Calculated properties

r2SCAN+D4 predicts that BiScTe3 [R3m] has an interlayer sliding barrier of 2.45 meV Å⁻².
DFT (r2SCAN) gives Sc4PSe3 [Cmmm] a net magnetic moment μ of 0.00 μB/atom.